Calculated properties

ωB97M-V//r2SCAN+rVV10 run on fluorinated (111)-oriented slab of bixbyite In2O3 with 3.4 × 10¹⁴ fluorine atoms per cm², reaction In(OCH3)* + F* + Si(CH3)3(OCH3)(g) → In(OCH3)2* + SiF(CH3)3(g) at a top In atom (originally bonded to 3 O and 3 F), surface unit cell of 1.78 nm² (remark: not checked against measurements) finished: reaction energy of ligand uptake = -0.41 eV
r2SCAN on HSE06 geometries run on 4H-silicon carbide, Pt_i center, 4H polytype, charge -1, spin 1/2, about C1 symmetry, nucleus: Si with 4 C at 1.84 to 1.89 Å, 2.98 Å from the atom with the most spin (remark: rough, as it's sensitive to the k-mesh; the isotropic part lacks core polarization) finished: isotropic part of the ²⁹Si hyperfine tensor = -21.3 MHz, silicon-29 dipolar hyperfine coupling constant (A∥ − A_iso)/2 = -1.69 MHz
DFT-LDA run on 2D SnGeSeTe sheet with the SnS prototype structure, Ge and Se on the upper face and Sn and Te on the lower face, in a form that is relaxed from a start with the two planes slid opposite ways, and the metals close together between the chalcogens, on the polar form's lattice (remark: not checked against measurements; the gap closes away from the polar form, so it's sensitive to the k-mesh) finished: energy relative to the polar phase = -54.69 meV per 4-atom cell
RPBE on r2SCAN geometries run on platinum dialuminide (No. 225), dissolved Sn, chemical potentials bounded by the elemental phases or spontaneous vacancy formation, competing compounds not considered (remark: the same calculation in r2SCAN missed its lab check) finished: activation energy for Al-vacancy-mediated diffusion at equilibrium under Pt-rich conditions, referenced to the most stable site = 1.51 eV, equilibrium activation energy for diffusion by the Al vacancy mechanism, relative to its most stable site (Al-rich limit) = 3.49 eV